We ran r²SCAN+rVV10 on the band of the bend of CH bonded to two C (the 4th highest in wavenumber of 8 such; 2 modes per cell) at the reacting site after the step O-H* + SiPh(OMe)3 → O-SiPh(OMe)2* + MeOH on α-cristobalite SiO2(101) with 4.9 single silanols per nm² (1.6 nm² cell) (remark: not checked against measurements; the product may have lower forms) and found that its infrared intensity (per cell, field normal to the surface) is 0.1 km/mol.
We ran r²SCAN ΔSCF on a defect pair of beryllium incorporated on the boron sublattice and silicon incorporated on the boron sublattice (Be_B–Si_B) in hexagonal boron nitride (at the measured lattice, charge 0, atom: Be with 3 N at 1.54 to 1.56 Å, part of the defect) (remark: such values missed their lab check, which had only other elements; functionals differ on Be's initial-state shifts) and found that its initial-state part of the Be 1s shift (relative to Be on B's site at charge -1) is 1.22 eV and its final-state (screening) part of the Be 1s shift (relative to Be on B's site at charge -1) is -0.02 eV.
When an O atom (bonded to 3 In and 1 Ga; 2.90 Å from the defect) at interstitial H (charge -1; as H on metal; nearest metals In at 1.8 Å, In at 2.0 Å, Ga at 2.9 Å, In at 3.1 Å and In at 3.3 Å) in In-Ga-O in the amorphous phase (In:Ga at. ratio 3:1) is calculated with HSE06 on r²SCAN geometries (remark: such values missed their lab check; a learned potential made the glass; usually not the lowest form at this charge), the quadrupole coupling C_Q of ¹⁷O is 2.23 MHz.
When the etch step *Al + *NH2 + HBr(g) → *Al-Br + NH3(g) (HBr turning NH2 into NH3; once the site has reacted with 1 HBr) on AlN(10-10), with one OH on each top Al and one H on each top N (0.93 nm² cell) is calculated with rev-vdW-DF2//r²SCAN+rVV10 (remark: not checked against measurements; other bonds change too; the surface is metastable, as it has a lower form), the reaction energy (from the separated reactants to the separated products, at the best site found) is 0.20 eV.
We ran HSE06 on Zn replacing Hf near the interface of an amorphous HfO2 layer on amorphous In3GaZn2O8 (site in the amorphous HfO2 film, 5.4 Å off interface 1, CN = 6 (O)) (remark: one site in one model; involves a charge at which the stack's own anions bond to each other; this method missed its lab check) and found that its transition level above valence band of amorphous In3GaZn2O8 (0/-2) is 1.25 eV, its transition level below conduction band of amorphous In3GaZn2O8 (0/-2) is 1.01 eV, its transition level above valence band of amorphous HfO2 (0/-2) is 1.72 eV and its transition level below conduction band of amorphous HfO2 (0/-2) is 3.83 eV.
When cerium incorporated on the indium sublattice (Ce_In) in ordered In0.25Al0.75P (P-43m) (alloy with an ordered atomic arrangement) is calculated with HSE06, the distance from the Ce atom to its nearest neighbour, P (charge +1) is 2.64 Å, the displacement of the Ce atom from the lattice site (charge +1) is 0.05 Å, the distance from the Ce atom to its nearest neighbour, P (charge 0) is 2.73 Å and the displacement of the Ce atom from the lattice site (charge 0) is 0.04 Å.
We ran rev-vdW-DF2//r²SCAN+rVV10 on TaCl5 adsorbate on a fluorinated m-ZrO2(-111) slab, 18.0 F atoms/nm² (adsorbed as the whole molecule, 0.75 per square nanometre) (remark: not checked against measurements; the surface is metastable, as it has a lower form; a bond of the surface opens) and found that its adsorption energy (negative if bound) is -0.68 eV.
We ran ωB97M-V/SMD//B3LYP-D4 on the first transition state in the aqueous cleavage of the Si-N bond of Si(CH3)2(NH2)-NHSiH3 (a cluster model of SiCN) by HF with H3PO4 (3 further explicit waters, etchant at 1 mol/L, its parts already together, associative path; at this point: Si-F forms and H transfer) and found that its Si-N Wiberg bond order (bond to the leaving group) is 0.78, its intrinsic atomic orbital charge on the central Si is 1.59 e, its intrinsic atomic orbital charge on the leaving N is -1.14 e and its Si-F Wiberg bond order (forming bond) is 0.14.
When a defect pair of strontium incorporated on the hafnium sublattice and a lithium interstitial defect (Sr_Hf–Li_i) in monoclinic hafnium oxide (P2_1/c) (total magnetic moment 0 μB for q = +1 and 1 μB for q = 0) is calculated with r²SCAN (remark: one charge is never the lowest (negative U); the carrier changes its orbital on the way; one vibration describes it poorly; the host also self-traps holes; such barriers missed their lab check, and real ones can be far lower), the classical capture barrier from the configuration-coordinate curves (hole capture at charge 0) is 1.30 eV.
When gaseous PMe2(OSiMe3) (name: dimethyl(trimethylsiloxy)phosphine) is calculated with G0W0@ωB97X-D3(BJ)//ωB97X-D3(BJ), the binding energy of occupied level 13 (counted from the highest, with levels of like energy grouped) is 16.0 eV and the binding energy of occupied level 14 (counted from the highest, with levels of like energy grouped) is 18.6 eV.
We ran PBEsol on fcc Cu (perfect crystal) (uniaxial extension normal to (320), 0 K, transverse dimensions held constant, no shearing, minimal periodic cell forbids slip, + = tension) and found that its normal stress (at 18% strain) is 20.6 GPa, its normal stress (at 21% strain) is 21.7 GPa, its normal stress (at 24% strain) is 22.3 GPa, its normal stress (at 27% strain) is 22.7 GPa, its normal stress (at 30% strain) is 22.9 GPa and its normal stress (at 33% strain) is 23.1 GPa.
We ran r²SCAN molecular dynamics on one impact of a neutral 35 eV Ar atom on NH2/NH-terminated amorphous Si3N4 after structural rearrangement (perpendicular incidence, aimed 0.1 Å off the highest Si atom, path 0.60 Å from H (0.7 Å above the top) and 0.66 Å from N (at the top), substrate at 0 K, depths from the host's highest atom, positive downward, negative above) (remark: the total energy wasn't well conserved; one trajectory, not a mean; a learned potential made the glass) and found that its kinetic energy of the projectile (at 30.4 fs) is 10.56 eV, its kinetic energy of the projectile (at 40.7 fs) is 5.35 eV, its kinetic energy of the projectile (at 63.2 fs) is 0.60 eV, its kinetic energy of the projectile (at 101.8 fs) is 0.50 eV, its kinetic energy of the projectile (at 171.1 fs) is 0.86 eV and its kinetic energy of the projectile (at 200.7 fs) is 0.87 eV.
We ran RPBE on r²SCAN+rVV10 geometries on a short-circuited Mo(110)/ZrO2(001)/Mo(110) capacitor with a polar Pca2_1 film (8 cation planes thick, bcc Mo strained to fit the film, abrupt single-domain model, polarization counted from cubic fluorite, with 1/2 H added for each outermost cation at its top interface, polarized away from the top interface) (remark: the same calculation in HSE06 missed its lab check) and found that its electron barrier (interface that the polarization points away from) is 1.37 eV, its electron barrier (interface that the polarization points toward) is 1.23 eV, its hole barrier (interface that the polarization points away from) is 2.58 eV and its hole barrier (interface that the polarization points toward) is 2.71 eV.
When the reaction C(CH3)3* → H* + CH2C(CH3)2(g) (β-hydride elimination; the group's β H atom goes to a surface P atom that is bonded to its site) at the two atoms of one dimer (In-C(CH3)3 and bare P) on otherwise clean InP(001)-2×4 with mixed dimers (2.77 nm² cell) is calculated with r²SCAN+rVV10, the Bader charge of the reacting In atom at the transition state is 0.56 e, the Bader charge of the reacting P atom at the transition state is -0.61 e and the Bader charge of the reacting H atom at the transition state is -0.06 e.
We ran HSE06+D3(BJ) on an O vacancy near the a-Al2O3/SnO(001) interface (SnO side of interface 2, depth 7.6 Å, 4 Sn first neighbours) (remark: one site in one model) and found that its net spin moment (charge state +1) is 1 μB, its shortest distance across the vacancy, Sn-Sn (charge state +1) is 3.58 Å and its largest Hirshfeld spin of one atom, on Sn (charge state +1) is 0.23 μB.
When Ru diffusion in fcc Ir (bulk) is calculated with r²SCAN (remark: this method missed its lab check; not relaxed in its magnetic state), the migration barrier of the pair of substitutional Ru and a vacancy on Ir sites is 2.76 eV.
We ran LAK on r²SCAN geometries on an O atom (bonded to 3 In and 1 Zn; 3.31 Å from the defect) at an O vacancy holding one H (charge +1; as H on metal; the missing O was bonded to 1 In and 2 Zn; nearest metals Zn at 1.9 Å, In at 1.9 Å, Zn at 1.9 Å, Ga at 3.5 Å and Ga at 3.7 Å) in amorphous 1:2:1 indium-gallium-zinc oxide (remark: such values missed their lab check; a learned potential made the glass; includes a lasting rearrangement of the glass) and found that its quadrupole coupling C_Q of ¹⁷O is 1.86 MHz.
We ran r²SCAN on interstitial Pt in α-Al2O3 (R-3c) (net spin 0 μB at charge 0 and 1 μB at charge -1, in a metastable form at charge 0) (remark: one charge is never the lowest (negative U); one vibration describes it poorly; such values missed their lab check) and found that its Huang Rhys factor (charge 0, from the geometry of charge -1) is 52, its effective phonon energy (charge 0, along the 0/-1 configuration coordinate) is 20 meV, its effective phonon energy (charge -1, along the 0/-1 configuration coordinate) is 24 meV and its emission width at 0 K (hole capture at charge -1) is 0.53 eV.
We ran RPBE ΔSCF on r²SCAN+rVV10 geometries on a Si atom (bonded to 3 Cl, and to Ta of the surface) of intact adsorbed Si2Cl6 on bare cubic TaN(100), distorted (coverage 0.65 per nm²) (remark: not checked against measurements; the thin slab distorts; the surface is metastable, as it has a lower form; partly dissociated, with a bond stretched by over 18%; the slab is probably too thin, so it may be 0.4 eV off) and found that its core-level Si 2p3/2 binding-energy shift (relative to Si bonded to 3 Cl and Si in gaseous Si2Cl6, after adding the adsorbate-free surface's work function) is -3.87 eV.
When a single W adatom at a B step (with a triangular microfacet) of Pd(111) is calculated with PBEsol (remark: the same calculation in r2SCAN+rVV10 missed its lab check on metal adatoms; the program warned about an electronic state; one such structure, met by chance), the adsorption energy from the free atom, once it has entered or rearranged the surface is -9.561 eV.
When the reaction Zr-O + NH3 → Zr-NH2 + H-O of one molecule with one Zr-O bond in a-Zr2Al2O7 (one representative bond of length 2.02 Å between the attacked Zr (bound to 7 O) and the departing O (bound to 1 Al and 2 Zr, at 106° and 121° to the bond)) is calculated with r²SCAN+rVV10 (remark: a learned potential made the glass), the calculated gap of the cell at Γ (before the molecule comes) is 4.17 eV and the calculated gap of the cell at Γ (with the molecule beside it, before it reacts) is 4.03 eV.
When a defect pair of substitutional bismuth and a carbon interstitial defect (Bi_Si–C_i) in diamond cubic silicon (Fd-3m) (total magnetic moment 1 μB for q = 0 and 0 μB for q = -1) is calculated with r²SCAN + one-dimensional multiphonon theory with HSE06 coupling (remark: other routes probably dominate; such values missed their lab check badly, and real capture can be far faster), the direct multiphonon capture cross-section at 300 K (electron capture at charge 0) is 1.5e-15 cm².
We ran optB86b-vdW on r²SCAN geometries on Rh in solid solution in titanium monosilicide (TiSi) (Pnma) (element-rich limits at μi = μi(pure element) or where a vacancy formation energy reaches zero, other compounds neglected) (remark: the same calculation in r2SCAN missed its lab check; this route is in doubt) and found that its equilibrium activation energy of diffusion by Si vacancies, from its most stable site (Ti-rich) is 3.09 eV and its equilibrium activation energy of diffusion by Si vacancies, from its most stable site (Si-rich) is 5.80 eV.
When the reaction Zn(C2H5)2(g) + H* → ZnC2H5* + C2H6(g) (exchange with a surface group; the molecule's C atom bonds to the surface group's H atom, and the rest of the molecule stays on the surface) at a surface P atom on hydrogen-covered GaP(001)-(2×2) surface (one H atom on each surface dimer, 1.18 nm² cell) is calculated with HSE06-D3(BJ)//r²SCAN+rVV10 (remark: its k-points omit Γ, so the gap may be too wide), the calculated gap of the thin slab with its surface states (before the step) is 2.46 eV, the highest occupied level of the slab (before the step, relative to vacuum) is -5.36 eV, the lowest unoccupied level of the slab (before the step, relative to vacuum) is -2.90 eV, the calculated gap of the thin slab with its surface states (at the transition state) is 2.41 eV, the calculated gap of the thin slab with its surface states (after the step, with any gaseous product gone) is 2.44 eV and the highest occupied level of the slab (after the step, with any gaseous product gone, relative to vacuum) is -5.14 eV.